DFT results

the Sn–Te pair (neutral atoms, isolated) (state: lowest found, ratio: interaction energy / unscreened nuclear repulsion energy) was studied in scalar-relativistic r2SCAN (remark: not checked against measurements), where its screening function Φ(R = 1.4 Å) equals 0.00199, its screening function Φ(R = 1.5 Å) equals 0.00140, its screening function Φ(R = 1.6 Å) equals 0.000954, its screening function Φ(R = 1.8 Å) equals 0.000364, its screening function Φ(R = 2 Å) equals 2.38e-05 and its screening function Φ(R = 2.2 Å) equals -0.000162.
Within HSE06 ΔSCF on r2SCAN geometries, As on a lattice site neighboring interstitial N (As_Si–N_i) in diamond cubic silicon (charge 0, atom: Si with 3 Si at 2.35 to 2.37 Å and 1 As at 2.42 Å, 2.4 Å from the defect) (remark: such values missed their lab check; one k-point can split like atoms by about 0.3 eV; the frozen core may make Si's shifts 10 to 20% too large) is found to have a Si 2p core-level shift (CLS) referenced to the ideal bulk crystal of 0.37 eV.
A freestanding nanowire (growth direction [100], diameter 1.51 nm) of Al (aluminum) (space group Fm-3m) (45 atoms in one repeat length) was studied in RPBE on rescaled r2SCAN geometries (remark: not checked against measurements), where its energy ΔE above the bulk crystalline phase (T = 0 K) equals 0.255 eV/atom and its effective surface energy γ_eff at 0 K (excess energy per nominal area) equals 0.94 J/m^2.
The reaction O-H* + HfCp(NMe2)3 → O-Hf(C5H5)(NMe2)2* + HNMe2 (first ligand exchange) on α-cristobalite SiO2(101) surface with a single-silanol density of 4.9 nm⁻² (surface cell area 1.63 nm²) was studied in transition-state theory on ωB97M-V//r2SCAN+rVV10 (remark: r2SCAN+rVV10 missed its lab check on barriers; a lower path may exist), where its log10 of the rate coefficient in s⁻¹ for crossing the barrier out of the adsorbed state at 100 °C equals 11.5, its log10 of the rate coefficient in s⁻¹ for crossing the barrier out of the adsorbed state at 200 °C equals 11.6, its log10 of the rate coefficient in s⁻¹ for crossing the barrier out of the adsorbed state at 300 °C equals 11.7 and its log10 of the rate coefficient in s⁻¹ for crossing the barrier out of the adsorbed state at 400 °C equals 11.8.